First-principles data

formula & space group & functional & mean atomic volume [Å3/atom] \\
\hline
titanium telluride Ti$_{7}$Te$_{12}$ & P-1 & r2SCAN+rVV10 & 26.4 \\
vanadium manganese germanide V$_{5}$Mn$_{6}$Ge & Cmmm & r2SCAN meta-GGA & 13.5 \\
C10H12ClF6N4OPPtS & P-1 & r2SCAN+rVV10 & 10.9 \\
ZrTi2Fe & P4/mmm & r2SCAN meta-GGA & 16.8 \\